DFT results

Measurements on MgGa2 (phase not stated) find a formation enthalpy of -27.72 kJ/mol (derived from measured fusion and liquid mixing enthalpies, fusion and mixing calorimetry).
Q: What does BLYP give for the Mg-Ga compound MgGa$_{2}$ in No. 191?
A: The enthalpy of formation is -0.06 eV atom⁻¹.